formula & space group & case & theory & Weiss temperature θ from exchange constants fitted to HSE06 spin-configuration energies [K] & measured \\
\hline
MgCo4(TeO3)4Cl2 & No. 15 & transition: Néel & HSE06 fit to orders & -16 & - \\
CaVO2 & No. 166 & transition: Néel & HSE06 fit to orders & -782 & - \\
MnSn(PO4)2 & No. 12 & transition: Néel & HSE06 fit to orders & -7 & - \\
chalcophanite (ZnMn3O7·3H2O) & - & transition: Curie & HSE06 fit to orders & 24 & - \\
Mn4SiO4(TeO3)Cl2 & No. 11 & transition: either & HSE06 fit to orders & -152 & - \\
V4O7 & No. 2 & transition: Curie & HSE06 fit to orders & 34 & Curie-Weiss temperature = -20 K (fit above the metal-insulator transition) \\
MnCr2O4 & No. 227 & transition: Curie & HSE06 fit to orders & -212 & Curie-Weiss temperature = -350 K (spinel) \\
V3O5 & P2/c & transition: Curie & HSE06 fit to orders & 33 & Curie-Weiss temperature = -97 K (magnetic susceptibility) \\
La2Co2O3Se2 & No. 139 & transition: Néel & HSE06 fit to orders & -184 & - \\
Mn2TiO4 & No. 95 & transition: Curie & HSE06 fit to orders & -271 & - \\